Computed values

Compound, Space group, Method, Remark, mh* (harmonic average over directions) [m_e]
ScAl7N8, P3m1, GGA-PBEsol, doubtful, 2.224
TiSiO4, F-43m, GGA-PBEsol, doubtful, 1.634